EAM (force field) predicts that Fe2CoPd (I4/mmm) has a frequency of the lowest Γ-point optical mode (negative values denote imaginary frequencies) of 144.1 1/cm.